•N=Si2 center near the interface of Si3N4 on Si(001), at a depth of 4.2 Å in amorphous Si3N4 from interface 2; HISS (remark: one site in one model; one charge is only metastable; the glass itself may hold the carrier; the same calculation in HSE06 missed its lab check); Et − Ev (0/-1), Si: -0.24 eV
N dangling bond (back-bonded to two Si atoms) with added H near the Si2N2O/Si(001) interface, at a depth of 0.4 Å in amorphous Si2N2O from interface 1; TASK (remark: one site in one model; one charge is only metastable; a lower structure may be missing; the same calculation in HSE06 missed its lab check); Et − Ev (+1/0), Si: -0.79 eV
SiO2 on Si(001) under 1.5% biaxial compression, Si dangling bond (backed by three Si, a model of the Pb1 centre) near the interface, 1.0 Å into the Si from interface 1; r2SCAN (remark: one site in one model; one charge is only metastable; the same calculation in HSE06 failed its lab check); Et − Ev (+1/0), Si: -0.21 eV; Et − Ev (0/-1), Si: 0.70 eV
O vacancy near an interface of the HfO2/SiO2/Si(110) stack, 2.2 Å into the amorphous SiO2 from interface 2, the first interface of SiO2 with HfO2, at a site bonded to 1 Hf + 1 Si; r2SCAN (remark: one site in one model; one charge is only metastable; the same calculation in HSE06 missed its lab check); Et − Ev (+2/+1), Si: -1.25 eV; Et − Ev (+1/0), Si: -0.82 eV
•N=Si2 center near the interface of Si4O5N2 on Si(001), at a depth of 4.5 Å in amorphous Si4O5N2 from interface 2; HISS (remark: one site in one model; one charge is only metastable; the same calculation in HSE06 missed its lab check); Et − Ev (0/-1), Si: -0.05 eV
H_i in the interfacial region of Al2O3 on Si(001), 0.2 Å into the Si from interface 2, the lower (001) face of Si against Al2O3, bonded to 1 O at charge +1, bonded to 1 Si at charge -1; HISS (remark: one site in one model; the same calculation in HSE06 missed its lab check); Et − Ev (+1/-1), Si: 0.84 eV
near-interface Si dangling bond (back bonds: 2 Si, 1 O) in a Hf0.5Zr0.5O2/SiO2/Si(001) stack, distance from interface 1 0.6 Å, within Si, upper (001) face adjoining SiO2; r2SCAN (remark: one site in one model; the same calculation in HSE06 failed its lab check); Et − Ev (+1/0), Si: 0.12 eV
Si monovacancy near the interface between HfO2 and Si(001), 0.3 Å into the Si from interface 1, the upper (001) face of Si against HfO2, at a site bonded to 2 O + 2 Si; r2SCAN (remark: one site in one model; a metastable level in HSE06; includes a wider rearrangement of the stack; not converged with the cell's size; the same calculation in HSE06 missed its lab check); Et − Ev (-1/-2), Si: 0.59 eV